DFT results

Q: What does r2SCAN meta-GGA give for a (112)-oriented FeSiTa4 surface (P4/mcc)?
A: The surface energy is 2.8 J/m².

Task: estimate the r2SCAN meta-GGA result for SiTe2 (I-42d).
Answer: bulk modulus 3 GPa